Task: estimate the r2SCAN+rVV10 result for Cs3Sn2Br5Cl2 [I4/mmm].
Answer: computed Eg 1.00 eV

Q: What does HSE06 give for ZnCrP2O7 [P2_1/c, No. 14]?
A: The computed Eg is 3.84 eV.

Task: estimate the r²SCAN result for copper indium titanium selenide (Cu3InTiSe4) [P2_1/m, No. 11].
Answer: computed Eg 1.11 eV

Q: What does r²SCAN give for the Nb-Mo-Rh compound Nb6MoRh [I4/mmm, No. 139]?
A: The computed Eg is 0.00 eV.

Q: What does r²SCAN give for Fe2Pd8Bi [C2/m]?
A: The computed Eg is 0.00 eV.

Task: estimate the HSE06 result for nickel chromium telluride (NiCr2Te6) [P-31m, No. 162].
Answer: computed Eg 0.00 eV

Q: What does HSE06 give for potassium zinc arsenide (K4ZnAs2) [R-3m, No. 166]?
A: The computed Eg is 1.43 eV.

Task: estimate the HSE06 result for NiPd(NH3)4(C2O4)2·4H2O [I222, No. 23].
Answer: computed Eg 4.96 eV